{"compound": "Pb2CdSTe2", "space_group": "P-3m1", "system": "(11-20) surface, 6.5 Å film", "method": "r2SCAN meta-GGA", "surface energy γ [J/m2]": 0.37}
{"compound": "Ta3Te4", "space_group": "P63/m", "system": "(0001) surface, 8.9 Å film", "method": "HISS", "remark": "doubtful: it includes the strain energy of another functional's geometry", "surface energy γ [J/m2]": 0.94}
{"compound": "monoclinic dialuminum trisulfide(100) surface", "space_group": "C2/m, monoclinic", "system": "film thickness 7.4 Å", "method": "r2SCAN meta-GGA", "surface energy γ [J/m2]": 0.19}
{"compound": "tetragonal Ti6C2N(101) surface", "space_group": "P4_2/mnm, tetragonal", "system": "film thickness 8.7 Å", "method": "HSE06 hybrid DFT", "remark": "doubtful: it includes the strain energy of another functional's geometry", "surface energy γ [J/m2]": 3.09}
{"compound": "monoclinic Co4Ni8Cu(100) surface", "space_group": "C2/m, monoclinic", "system": "film thickness 11.6 Å", "method": "PET-OMat-S (machine-learned potential)", "surface energy γ [J/m2]": 2.56}
{"compound": "hexagonal FrPbCO3F(11-20) surface", "space_group": "P-6m2, hexagonal", "system": "film thickness 8.1 Å", "method": "PET-MAD-S 1.6 (machine-learned potential)", "remark": "doubtful: the cells may differ in a second way, such as a distortion that only some of them made, so their differences needn't come from the stated change", "surface energy γ [J/m2]": 0.27}
{"compound": "Ta2NiGe", "space_group": "P21/m", "system": "(010) surface, 3.6 Å film", "method": "DFT (PBEsol)", "surface energy γ [J/m2]": 2.49}
{"compound": "SrCaRhGa", "space_group": "R3m", "system": "(11-20) surface, 10.6 Å film", "method": "r2SCAN meta-GGA", "surface energy γ [J/m2]": 0.77}
{"compound": "orthorhombic plumbous oxide(100) surface", "space_group": "P2_12_12_1, orthorhombic", "system": "film thickness 7.9 Å", "method": "MACE-MPA-0 (machine-learned potential)", "surface energy γ [J/m2]": 0.28}
{"compound": "tetragonal Ga2SiS(110) surface", "space_group": "I-42d, tetragonal", "system": "film thickness 9.8 Å", "method": "r2SCAN+D3(BJ)-ATM", "surface energy γ [J/m2]": 0.87}
{"compound": "monoclinic Cs2SnZn2Te4(010) surface", "space_group": "C2/m, monoclinic", "system": "film thickness 4.5 Å", "method": "HSE06 hybrid DFT", "surface energy γ [J/m2]": 0.17}
{"compound": "AgCu2Al", "space_group": "Pmmn", "system": "(100) surface, 6.4 Å film", "method": "HSE06 hybrid DFT", "remark": "doubtful: it includes the strain energy of another functional's geometry", "surface energy γ [J/m2]": 1.16}
{"compound": "orthorhombic CuAsTe3(110) surface", "space_group": "Cmc2_1, orthorhombic", "system": "film thickness 12.4 Å", "method": "r2SCAN meta-GGA", "surface energy γ [J/m2]": 0.16}
{"compound": "Zr6N5O", "space_group": "C2/m", "system": "(010) surface, 14.5 Å film", "method": "DFT (PBEsol)", "surface energy γ [J/m2]": 3.19}
{"compound": "cubic CuZnAs(110) surface", "space_group": "F-43m, cubic", "system": "film thickness 6.1 Å", "method": "DFT-LDA", "remark": "doubtful: it includes the strain energy of another functional's geometry", "surface energy γ [J/m2]": 1.02}
{"compound": "ScPd5Zn4", "space_group": "P4/mmm", "system": "(110) surface, 9.0 Å film", "method": "HSE06 hybrid DFT", "remark": "doubtful: it includes the strain energy of another functional's geometry", "surface energy γ [J/m2]": 1.10}
{"compound": "monoclinic LaHfNbN3(100) surface", "space_group": "P2_1/m, monoclinic", "system": "film thickness 16.7 Å", "method": "vdW-DF-cx", "remark": "doubtful: it includes the strain energy of another functional's geometry", "surface energy γ [J/m2]": 2.50}
{"compound": "hcp Ba", "space_group": "P63/mmc", "system": "(10-10) surface, 15.0 Å film", "method": "r2SCAN meta-GGA", "surface energy γ [J/m2]": 0.34}
{"compound": "PdAsS", "space_group": "P213", "system": "(001) surface, 5.9 Å film", "method": "r2SCAN meta-GGA", "surface energy γ [J/m2]": 0.55}
{"compound": "ScIrCoGa", "space_group": "F-43m", "system": "(110) surface, 6.4 Å film", "method": "DFT (PBEsol)", "surface energy γ [J/m2]": 1.93}
{"compound": "tetragonal YAuBi2(100) surface", "space_group": "P4/nmm, tetragonal", "system": "film thickness 9.2 Å", "method": "HSE06 hybrid DFT", "remark": "doubtful: it includes the strain energy of another functional's geometry", "surface energy γ [J/m2]": 0.67}
{"compound": "orthorhombic SrCaAg3(010) surface", "space_group": "Cmcm, orthorhombic", "system": "film thickness 13.9 Å", "method": "HSE06 hybrid DFT", "remark": "doubtful: it includes the strain energy of another functional's geometry", "surface energy γ [J/m2]": 0.51}
{"compound": "tetragonal K2NiO2(110) surface", "space_group": "I4/mmm, tetragonal", "system": "film thickness 5.5 Å", "method": "HSE06 hybrid DFT", "surface energy γ [J/m2]": 0.18}
{"compound": "ScInN2", "space_group": "Pmc21", "system": "(010) surface, 6.1 Å film", "method": "HSE06 hybrid DFT", "surface energy γ [J/m2]": 1.30}
{"compound": "MgBeSn2As4", "space_group": "I-4", "system": "(100) surface, 14.4 Å film", "method": "MACE-MPA-0 (machine-learned potential)", "surface energy γ [J/m2]": 0.69}
{"compound": "tetragonal YSc2Pd3(110) surface", "space_group": "P4/mmm, tetragonal", "system": "film thickness 4.7 Å", "method": "DFT (PBEsol)", "surface energy γ [J/m2]": 1.18}
{"compound": "K3Cl2I", "space_group": "P-3m1", "system": "(11-20) surface, 4.6 Å film", "method": "DFT (PBEsol)", "surface energy γ [J/m2]": 0.19}
{"compound": "trigonal Pd2Ni2AgIn5(11-20) surface", "space_group": "P3m1, trigonal", "system": "film thickness 8.8 Å", "method": "r2SCAN+rVV10", "surface energy γ [J/m2]": 1.24}
{"compound": "monoclinic La6GeTe3S2(010) surface", "space_group": "C2/m, monoclinic", "system": "film thickness 19.3 Å", "method": "DFT (PBEsol)", "surface energy γ [J/m2]": 0.87}
{"compound": "trigonal SrRhO6I(11-20) surface", "space_group": "P312, trigonal", "system": "film thickness 5.2 Å", "method": "MACE-MPA-0 (machine-learned potential)", "surface energy γ [J/m2]": 0.72}
{"compound": "tetragonal Nb2WCrC2(110) surface", "space_group": "P4mm, tetragonal", "system": "film thickness 11.1 Å", "method": "PET-OMat-S (machine-learned potential)", "surface energy γ [J/m2]": 1.93}
{"compound": "cubic Mg2Sc6O(111) surface", "space_group": "Fm-3m, cubic", "system": "film thickness 10.4 Å", "method": "HSE06 hybrid DFT", "remark": "doubtful: it includes the strain energy of another functional's geometry", "surface energy γ [J/m2]": 1.22}